Na2Be2Ni7ScAl12O36 (Pm), elements: Al and Ni by DFT (r2SCAN) → lowest Al–Ni antisite pair formation energy -0.24 eV